At the r2SCAN shifted to the HSE06 gap level, lithium magnesium gold oxide (Li3Mg2AuO6) [No. 12] shows an index of refraction at 589 nm for light polarized perpendicular to the ab-plane of 2.17, a RI at 589 nm (along a) of 2.29 and a real part of the refractive index for E ∥ b at 589 nm of 2.30.